First-principles data

We ran RPBE//rev-vdW-DF2 on CFCOH adsorbed on the Ru(0001) surface (remark: the same calculation in rev-vdW-DF2 missed its lab check) and found that its adsorption energy ΔE_ads (exothermic negative) is -3.56 eV and its formation energy w.r.t. H₂O(g) + CH₄(g) + HF(g) + H₂(g) is 3.82 eV.
When EtCOOH adsorbed on α-cristobalite SiO2(101) with 4.9 single silanols per nm² (coverage 0.61 per nm², intact) is calculated with ωB97M-V//r²SCAN+rVV10 (remark: the same calculation in r2SCAN+rVV10 missed its lab check), the adsorbate binding energy E_b (more negative = stronger binding) is -0.96 eV.
When Nb(NtBu)(NEt2)3 adsorbed on hydroxylated α-Al2O3(0001), with 15.3 bridging OH per nm² (coverage 0.73 per nm², intact) is calculated with rev-vdW-DF2//r²SCAN+rVV10 (remark: not checked against measurements), the adsorbate binding energy E_b (more negative = stronger binding) is -1.01 eV.
We ran rev-vdW-DF2//r²SCAN+rVV10 on BuSH adsorbed on Si(111), with one H on each top Si atom (coverage 0.87 per nm², intact) (remark: not checked against measurements) and found that its adsorbate binding energy E_b (more negative = stronger binding) is -0.35 eV.
When CH₃Cl on the Si-terminated IrSi(011) surface (axes b < a < c) is calculated with RPBE//rev-vdW-DF2 (remark: the same calculation in rev-vdW-DF2 missed its lab check), the adsorption energy ΔE_ads (exothermic negative) is 0.06 eV and the E_form (ref. CH₄(g), HCl(g), H₂(g)) is 0.99 eV.
When BCl₃ adsorbed at the bare (0001) face of β-Si₃N₄ (coverage 0.67 per nm², intact) is calculated with ωB97M-V//r²SCAN+rVV10 (remark: not checked against measurements; the surface is metastable, as it has a lower form; at best metastable, as a reacted form is lower in r2SCAN+rVV10), the adsorbate binding energy E_b (more negative = stronger binding) is -1.89 eV.
We ran ωB97M-V//r²SCAN+rVV10 on hydroxylated anatase TiO₂(001) (4.7 terminal OH per nm²) with adsorbed CF₄ (coverage 0.78 per nm², intact) (remark: not checked against measurements; the real surface's reconstruction is left out) and found that its adsorbate binding energy E_b (more negative = stronger binding) is -0.26 eV.
We ran rev-vdW-DF2//r²SCAN+rVV10 on pyridine adsorbed on fluorinated monoclinic HfO2(001), with 7.6 bridging F per nm² (coverage 0.95 per nm², intact) (remark: not checked against measurements; one of several forms of this termination; the surface is metastable, as it has a lower form) and found that its adsorbate binding energy E_b (more negative = stronger binding) is -1.41 eV.
We ran r²SCAN+rVV10//rev-vdW-DF2 on SiF3I adsorbed on Si-terminated C49-TiSi2(021) (axes a < c < b) (remark: the same calculation in rev-vdW-DF2 missed its lab check) and found that its adsorption energy ΔE_ads (exothermic negative) is -0.33 eV and its formation energy w.r.t. HF(g) + SiH₄(g) + HI(g) + H₂(g) is -5.07 eV.
We ran rev-vdW-DF2 on 2,2,6,6-tetramethyl-3,5-heptanedione (enol) adsorbed on bare TiN(100) (coverage 0.56 per nm², intact) (remark: the same calculation in r2SCAN+rVV10 missed its lab check) and found that its adsorbate binding energy E_b (more negative = stronger binding) is -1.81 eV.
We ran RPBE//rev-vdW-DF2 on H2O adsorbed on Mo(110) (remark: the same calculation in rev-vdW-DF2 missed its lab check) and found that its adsorption energy ΔE_ads (exothermic negative) is -0.29 eV.
We ran r²SCAN+rVV10 on AlMe2(OiPr) adsorbed on Ir(111), with a quarter layer of O in fcc hollows (2×2) (coverage 0.98 per nm², intact) (remark: not checked against measurements; counts from the monomer, though the vapour can be largely dimers; at best metastable, as a reacted form is lower in r2SCAN+rVV10) and found that its adsorbate binding energy E_b (more negative = stronger binding) is -2.42 eV.